Calculations on wurtzite Ga0.75Sc0.25N with Al on 8.33% of the cation sites (stress-free, one quasi-random Ga32Sc12Al4N48 cell) with HSE06 (remark: the same calculation in r2SCAN+rVV10 missed its lab check) yield an optical permittivity perpendicular to c of 5.22 and an optical permittivity along c of 5.36.